When a nitrogen adatom on molybdenum (211) is calculated with transition-state theory on r2SCAN+rVV10 (remark: this method missed its lab check on barriers; the slab's magnetism may be an artefact), the rate per path of hopping in the easiest direction (25 °C) is 100 s⁻¹, the rate per path of hopping in the easiest direction (100 °C) is 16000 s⁻¹, the rate per path of hopping in the easiest direction (250 °C) is 5.4e+06 s⁻¹ and the rate per path of hopping in the easiest direction (400 °C) is 1.3e+08 s⁻¹.

We ran transition-state theory on PBEsol with r2SCAN+rVV10's prefactor on a single Co adatom on Re(0001) (remark: the same calculation in r2SCAN+rVV10 missed its lab check on barriers) and found that its rate per path of hopping in the easiest direction (25 °C) is 4.3e+06 s⁻¹, its rate per path of hopping in the easiest direction (100 °C) is 6.4e+07 s⁻¹, its rate per path of hopping in the easiest direction (250 °C) is 1.4e+09 s⁻¹ and its rate per path of hopping in the easiest direction (400 °C) is 7.7e+09 s⁻¹.

We ran transition-state theory on r2SCAN+rVV10 on a single C adatom on Ir(100) (remark: this method missed its lab check on barriers) and found that its rate per path of hopping in the easiest direction (25 °C) is 9e-06 s⁻¹, its rate per path of hopping in the easiest direction (100 °C) is 0.036 s⁻¹, its rate per path of hopping in the easiest direction (250 °C) is 450 s⁻¹ and its rate per path of hopping in the easiest direction (400 °C) is 82000 s⁻¹.

We ran transition-state theory on r2SCAN+rVV10 on a hafnium adatom on gold (111) (remark: this method missed its lab check on barriers; the adatom is metastable, as it's lower once it enters or rearranges the surface; only a scale, as the barrier is under 3 kT) and found that its rate per path of hopping in the easiest direction (100 °C) is 2e+11 s⁻¹, its rate per path of hopping in the easiest direction (250 °C) is 4.3e+11 s⁻¹ and its rate per path of hopping in the easiest direction (400 °C) is 6.5e+11 s⁻¹.

When a single Zn_ad on clean Al2O3(0001) (α phase) is calculated with transition-state theory on HSE06//r2SCAN+rVV10 with r2SCAN+rVV10's prefactor (remark: the same calculation in r2SCAN+rVV10 missed its lab check on barriers; only a scale, as the barrier is under 3 kT), the rate per path of hopping in the easiest direction (100 °C) is 2.1e+11 s⁻¹, the rate per path of hopping in the easiest direction (250 °C) is 4.5e+11 s⁻¹ and the rate per path of hopping in the easiest direction (400 °C) is 7e+11 s⁻¹.

When a single Os atom adsorbed on clean TaC(100) is calculated with transition-state theory on r2SCAN+rVV10 (remark: this method missed its lab check on barriers), the rate per path of hopping in the easiest direction (25 °C) is 360000 s⁻¹, the rate per path of hopping in the easiest direction (100 °C) is 6.4e+06 s⁻¹, the rate per path of hopping in the easiest direction (250 °C) is 1.7e+08 s⁻¹ and the rate per path of hopping in the easiest direction (400 °C) is 1e+09 s⁻¹.

When a single Ga adatom on θ-TaN(0001), with a full layer of NH in the places of the next N is calculated with transition-state theory on rev-vdW-DF2 (remark: the same calculation in r2SCAN+rVV10 missed its lab check on barriers; an idealized termination; only a scale, as the barrier is under 3 kT), the rate per path of hopping in the easiest direction (250 °C) is 1.7e+11 s⁻¹ and the rate per path of hopping in the easiest direction (400 °C) is 3.2e+11 s⁻¹.

We ran transition-state theory on RPBE with r2SCAN+rVV10's prefactor on an individual V atom on the (0001) surface of Zn (remark: the same calculation in r2SCAN+rVV10 missed its lab check on barriers) and found that its rate per path of hopping in the easiest direction (25 °C) is 1.9e+06 s⁻¹, its rate per path of hopping in the easiest direction (100 °C) is 3.6e+07 s⁻¹, its rate per path of hopping in the easiest direction (250 °C) is 1e+09 s⁻¹ and its rate per path of hopping in the easiest direction (400 °C) is 6.8e+09 s⁻¹.

When a single zinc adatom on the chlorine-terminated (111) surface of silicon (one chlorine atom per top-layer atom) is calculated with transition-state theory on HSE06//r2SCAN+rVV10 (remark: the same calculation in r2SCAN+rVV10 missed its lab check on barriers; a barrier under about 0.01 eV isn't resolved; the prefactor is assumed, and may be tenfold off; only a scale, as the barrier is under 3 kT), the rate per path of hopping in the easiest direction (25 °C) is 4.6e+12 s⁻¹, the rate per path of hopping in the easiest direction (100 °C) is 6.1e+12 s⁻¹, the rate per path of hopping in the easiest direction (250 °C) is 9.1e+12 s⁻¹ and the rate per path of hopping in the easiest direction (400 °C) is 1.2e+13 s⁻¹.

We ran transition-state theory on r2SCAN+rVV10 on an isolated W adatom on Cu(100) whose top layer contains Mg at a fraction of 1/4 (remark: not checked against measurements; a lower route may have been missed; the adatom is metastable, as it's lower once it enters or rearranges the surface; functionals disagree on its spin; the added element's arrangement is assumed) and found that its rate per path of hopping in the easiest direction (25 °C) is 0.33 s⁻¹, its rate per path of hopping in the easiest direction (100 °C) is 130 s⁻¹, its rate per path of hopping in the easiest direction (250 °C) is 120000 s⁻¹ and its rate per path of hopping in the easiest direction (400 °C) is 5.4e+06 s⁻¹.

We ran transition-state theory on r2SCAN+rVV10 with RPBE's prefactor on a chromium adatom on iron (100) (remark: this method missed its lab check on barriers; functionals disagree on its spin) and found that its rate per path of hopping in the easiest direction (25 °C) is 4800 s⁻¹, its rate per path of hopping in the easiest direction (100 °C) is 260000 s⁻¹, its rate per path of hopping in the easiest direction (250 °C) is 2.4e+07 s⁻¹ and its rate per path of hopping in the easiest direction (400 °C) is 3e+08 s⁻¹.

We ran transition-state theory on r2SCAN+rVV10 on a rhodium adatom on platinum (100) (remark: this method missed its lab check on barriers; functionals disagree on its spin) and found that its rate per path of hopping in the easiest direction (25 °C) is 1e-07 s⁻¹, its rate per path of hopping in the easiest direction (100 °C) is 0.00085 s⁻¹, its rate per path of hopping in the easiest direction (250 °C) is 25 s⁻¹ and its rate per path of hopping in the easiest direction (400 °C) is 7400 s⁻¹.

When an iron adatom on rhodium (110) is calculated with transition-state theory on RPBE with PBEsol's prefactor (remark: the same calculation in r2SCAN+rVV10 missed its lab check on barriers), the rate per path of hopping in the easiest direction (25 °C) is 310000 s⁻¹, the rate per path of hopping in the easiest direction (100 °C) is 7.6e+06 s⁻¹, the rate per path of hopping in the easiest direction (250 °C) is 2.9e+08 s⁻¹ and the rate per path of hopping in the easiest direction (400 °C) is 2.2e+09 s⁻¹.

We ran transition-state theory on RPBE with r2SCAN+rVV10's prefactor on a sodium adatom on silver (111) (remark: the same calculation in r2SCAN+rVV10 missed its lab check on barriers; only a scale, as the barrier is under 3 kT) and found that its rate per path of hopping in the easiest direction (25 °C) is 7e+11 s⁻¹, its rate per path of hopping in the easiest direction (100 °C) is 7.6e+11 s⁻¹, its rate per path of hopping in the easiest direction (250 °C) is 8.4e+11 s⁻¹ and its rate per path of hopping in the easiest direction (400 °C) is 8.9e+11 s⁻¹.

When a single V adatom on W(110) is calculated with transition-state theory on r2SCAN+rVV10 (remark: this method missed its lab check on barriers; functionals disagree on its spin), the rate per path of hopping in the easiest direction (25 °C) is 970 s⁻¹, the rate per path of hopping in the easiest direction (100 °C) is 81000 s⁻¹, the rate per path of hopping in the easiest direction (250 °C) is 1.3e+07 s⁻¹ and the rate per path of hopping in the easiest direction (400 °C) is 2.1e+08 s⁻¹.

We ran transition-state theory on PBEsol on a single In adatom on Pd(111) (remark: the same calculation in r2SCAN+rVV10 missed its lab check on barriers; only a scale, as the barrier is under 3 kT) and found that its rate per path of hopping in the easiest direction (250 °C) is 1.5e+11 s⁻¹ and its rate per path of hopping in the easiest direction (400 °C) is 2.4e+11 s⁻¹.

We ran transition-state theory on RPBE with r2SCAN+rVV10's prefactor on a single O adatom on unpassivated W-terminated WC(0001) (remark: the same calculation in r2SCAN+rVV10 missed its lab check on barriers) and found that its rate per path of hopping in the easiest direction (25 °C) is 0.0019 s⁻¹, its rate per path of hopping in the easiest direction (100 °C) is 2.8 s⁻¹, its rate per path of hopping in the easiest direction (250 °C) is 12000 s⁻¹ and its rate per path of hopping in the easiest direction (400 °C) is 1.2e+06 s⁻¹.

We ran transition-state theory on HSE06//r2SCAN+rVV10 on a single Cr adatom on monolayer h-BN (remark: the same calculation in r2SCAN+rVV10 missed its lab check on barriers; the prefactor is assumed, and may be tenfold off; only a scale, as the barrier is under 3 kT) and found that its rate per path of hopping in the easiest direction (25 °C) is 4.7e+12 s⁻¹, its rate per path of hopping in the easiest direction (100 °C) is 6.3e+12 s⁻¹, its rate per path of hopping in the easiest direction (250 °C) is 9.3e+12 s⁻¹ and its rate per path of hopping in the easiest direction (400 °C) is 1.2e+13 s⁻¹.

When Pd_1 on bare monoclinic ZrO2(-111) is calculated with transition-state theory on HSE06//r2SCAN+rVV10 with r2SCAN+rVV10's prefactor (remark: the same calculation in r2SCAN+rVV10 missed its lab check on barriers), the rate per path of hopping in the easiest direction (25 °C) is 820000 s⁻¹, the rate per path of hopping in the easiest direction (100 °C) is 1.8e+07 s⁻¹, the rate per path of hopping in the easiest direction (250 °C) is 5.8e+08 s⁻¹ and the rate per path of hopping in the easiest direction (400 °C) is 4.1e+09 s⁻¹.

We ran transition-state theory on PBEsol with r2SCAN+rVV10's prefactor on a single O adatom on Nb(110) (remark: the same calculation in r2SCAN+rVV10 missed its lab check on barriers) and found that its rate per path of hopping in the easiest direction (25 °C) is 1000 s⁻¹, its rate per path of hopping in the easiest direction (100 °C) is 98000 s⁻¹, its rate per path of hopping in the easiest direction (250 °C) is 1.8e+07 s⁻¹ and its rate per path of hopping in the easiest direction (400 °C) is 3.1e+08 s⁻¹.

When an adsorbed Au monomer on compressively strained Al(111) (1.5%, biaxial) is calculated with transition-state theory on PBEsol with r2SCAN+rVV10's prefactor (remark: not checked against measurements), the rate per path of hopping in the easiest direction (25 °C) is 3.4e+10 s⁻¹.

When a single Cl atom adsorbed on clean ZrN(100) is calculated with transition-state theory on rev-vdW-DF2 with r2SCAN+rVV10's prefactor (remark: the same calculation in r2SCAN+rVV10 missed its lab check on barriers; the saddle is unconfirmed; the program warned about an electronic state; only a scale, as the barrier is under 3 kT), the rate per path of hopping in the easiest direction (400 °C) is 7.1e+10 s⁻¹.

We ran transition-state theory on RPBE with r2SCAN+rVV10's prefactor on a single Co adatom on a 1-ML pseudomorphic Pd overlayer on Ru(0001) (remark: not checked against measurements; the added element's arrangement is assumed; only a scale, as the barrier is under 3 kT) and found that its rate per path of hopping in the easiest direction (25 °C) is 1.4e+11 s⁻¹, its rate per path of hopping in the easiest direction (100 °C) is 2.5e+11 s⁻¹ and its rate per path of hopping in the easiest direction (250 °C) is 4.5e+11 s⁻¹.

We ran transition-state theory on r2SCAN+rVV10 on a single Na adatom on bare TiN(100) (remark: this method missed its lab check on barriers; the program warned about an electronic state) and found that its rate per path of hopping in the easiest direction (25 °C) is 1.2e+10 s⁻¹ and its rate per path of hopping in the easiest direction (100 °C) is 3.3e+10 s⁻¹.